Within DD-PBE0 on HSE06 geometries, the Sc_Hf–Sc_Hf complex in m-hafnium dioxide (charge -1, spin 1/2, about C1 symmetry, nucleus: Sc with 7 O at 2.06 to 2.26 Å, part of the defect, 2.14 Å from the atom with the most spin) (remark: not checked against measurements; this charge is never the stable one) is found to have a CQ(⁴⁵Sc) of -3.77 MHz.
Within LC-ωPBE-D3(BJ)/SMD//B3LYP-D4, Si-Ge bond oxidation by H2O2 + HF in water (SiGe, cluster model Si(OH)3-GeH3) (stepwise oxidation mechanism, with 3 additional explicit waters, etchant as a preformed complex at 1 M) (remark: this method missed its lab check; in ωB97M-V/SMD it lies below a neighboring minimum, so is no barrier from that side) is found to have a first transition-state free energy with respect to infinitely separated reactants (silicon–oxygen bond formation and hydrogen transfer, 25 °C) of 66.5 kJ/mol.